When In_{Pt}^{×} (site 2 of 3) in ordered YPt2In0.5Ga1.5 in No. 115 (30-atom simulation cell) is calculated with r2SCAN+SOC, the DOS within ~0.4 eV of E_F is 0.493 states/eV per atom.